PBE0 run on monoclinic HfO₂ (P2₁/c), Va_Hf center (remark: v_Hf(-4) may not be converged) finished: metastable transition level ε(-4/-3) measured from the VBM = 2.28 eV